Simulation summary

| formula | symmetry | system | functional | heat of formation [eV per atom] | experiment |
|---|---|---|---|---|---|
| Al3Mn | I4/mmm | - | r2SCAN meta-GGA | -0.22 | Al3Mn (phase not stated): formation enthalpy -15.3 kcal/mol, or -0.166 eV/atom (298 K) |
| Ag2Zn2SiO5 | P-1 | - | r2SCAN meta-GGA | -1.60 | - |
| BaY2WTe6 | P21/m | - | r²SCAN+rVV10 | -1.25 | - |
| Fe11O16 | Cc | - | r²SCAN+U | -1.63 | - |
| CuPt4Sb3 | C2/m | - | r²SCAN+rVV10 | -0.33 | - |
| BGGSe (BaGa2GeSe6) | P4212 | non-spin-polarized | r2SCAN meta-GGA | -0.98 | - |
| potassium tetrafluoroferrate(III) (KFeF4) | Pnma | - | r²SCAN+U | -2.84 | - |
| As2SeZn4 | R3m | - | r²SCAN+rVV10 | -0.34 | - |
| La5Ge8 | Fdd2 | - | HSE06 hybrid DFT | -0.88 | - |
| CO4Zr3 | P21/m | - | r²SCAN+rVV10 | -3.06 | - |
| Cr3Cs2H12K | R-3m | - | r2SCAN meta-GGA | -0.17 | - |
| AlGaN2 | P3m1 | - | r2SCAN meta-GGA | -1.13 | - |